MnO(SO4) (P-1, no. 2) / r²SCAN+U / hole mass (along c): 0.40 m_e
TlHgO(PO4) (C2/c) / r²SCAN / hole mass (along b): 0.95 m_e / hole mass (at 9° from the normal to the ab plane): 1.8 m_e / hole mass (at 9° from a): 2.3 m_e
Pb2TeBr2 (P-3m1, no. 164) / r²SCAN+rVV10 / hole mass (in the ab plane): 0.73 m_e / hole mass (along c): 1.9 m_e
LaCrOS2 (Pnma) / r²SCAN / hole mass (along b): 0.75 m_e / hole mass (along c): 0.83 m_e / hole mass (along a): 4.9 m_e
Li2SnCl6 (P-31m, no. 162) / r²SCAN+rVV10 / hole mass (in the ab plane): 10 m_e / hole mass (along c): 1.4 m_e
TlCeAlS4 (P21/m, no. 11) / r²SCAN+rVV10 / hole mass (along b): 0.28 m_e / hole mass (along a): 1.3 m_e / hole mass (normal to the ab plane): 7.5 m_e
K2WF7 (C2/c, no. 15) / r²SCAN+U / hole mass (at 14° from the normal to the bc plane): 28 m_e
SrCu2O3 (Cmmm, no. 65) / r²SCAN / hole mass (along a): 0.47 m_e / hole mass (along b): 4.5 m_e / hole mass (along c): 30 m_e
Bi2ClF5 (Immm, no. 71) / r²SCAN / hole mass (along c): 0.41 m_e / hole mass (along a): 1.9 m_e / hole mass (along b): 5.7 m_e
Ba2(O2)F2 (C2/m) / r²SCAN / hole mass (along a): 1.7 m_e / hole mass (along b): 4.1 m_e
Sr3Cu2Sc2O5Se2 (I4/mmm, no. 139) / r²SCAN / hole mass (in the ab plane): 0.79 m_e
Li2PbTiCl8 (P-1, no. 2) / r²SCAN+rVV10 / hole mass (along c): 0.48 m_e / hole mass (at 2° from a): 3.4 m_e / hole mass (at 2° from the normal to the ac plane): 10 m_e
SrCa2MnCl8 (P2/m, no. 10) / r²SCAN+U+rVV10 / hole mass (at 2° from [101]): 2.0 m_e
CsHfCl5 (Immm, no. 71) / r²SCAN+rVV10 / hole mass (along b): 1.8 m_e / hole mass (along a): 5.1 m_e / hole mass (along c): 13 m_e
NiHfTeO6 (P-31c) / r²SCAN+U / hole mass (in the ab plane): 6.8 m_e / hole mass (along c): 1.7 m_e
Mg2V2O7 (C2/c) / r²SCAN / hole mass (along b): 5.0 m_e / hole mass (at 18° from the normal to the bc plane): 10 m_e / hole mass (at 18° from c): 12 m_e
TlRhMo2O8 (P-3m1, no. 164) / r²SCAN / hole mass (in the ab plane): 1.9 m_e / hole mass (along c): 13 m_e
scandium orthovanadate (ScVO4) (P21/c, no. 14) / r²SCAN / hole mass (at 2° from c): 1.7 m_e / hole mass (along b): 1.9 m_e / hole mass (at 2° from the normal to the bc plane): 4.7 m_e
Ba3SiO (Imma) / r²SCAN+rVV10 / hole mass (along c): 0.15 m_e / hole mass (along a): 0.42 m_e / hole mass (along b): 0.91 m_e
Dy2Co(SO4)2(TeO3)2 (P-1, no. 2) / r²SCAN+U / hole mass (at 7° from a): 6.6 m_e / hole mass (at 16° from [11−1]): 13 m_e
Rb3La3NpO8 (R-3m, no. 166) / r²SCAN / hole mass (in the ab plane): 22 m_e / hole mass (along c): 22 m_e
NaTlGeF6 (P312) / r²SCAN / hole mass (in the ab plane): 1.9 m_e / hole mass (along c): 1.2 m_e
Ba3In2O5Se (P4/mmm, no. 123) / r²SCAN / hole mass (in the ab plane): 0.82 m_e
C16H26Cu2N4O12 (P-1, no. 2) / r²SCAN+rVV10 / hole mass (at 4° from [101]): 34 m_e
PtSe (P42/mmc) / r²SCAN / hole mass (in the ab plane): 1.1 m_e / hole mass (along c): 0.32 m_e
Ba2ScO3F (P4/nmm) / r²SCAN / hole mass (in the ab plane): 1.5 m_e
FrAg3S2 (P-3m1, no. 164) / r²SCAN+rVV10 / hole mass (in the ab plane): 0.60 m_e / hole mass (along c): 1.3 m_e
LiUNbO6 (P21/c, no. 14) / r²SCAN / hole mass (along c): 6.0 m_e / hole mass (along b): 6.2 m_e / hole mass (normal to the bc plane): 13 m_e
CuCrSbO6 (P42nm, no. 102) / r²SCAN+U / hole mass (in the ab plane): 3.7 m_e / hole mass (along c): 15 m_e
AgCu2F8 (P21/c, no. 14) / r²SCAN / hole mass (at 11° from the normal to the ab plane): 9.0 m_e / hole mass (along b): 11 m_e
BaGdAgTe2Se (Cmcm, no. 63) / r²SCAN+rVV10 / hole mass (along a): 0.32 m_e / hole mass (along b): 0.64 m_e / hole mass (along c): 1.4 m_e
B8O (Pm, no. 6) / r²SCAN / hole mass (at 18° from the normal to the bc plane): 0.36 m_e / hole mass (at 18° from c): 0.72 m_e / hole mass (along b): 0.73 m_e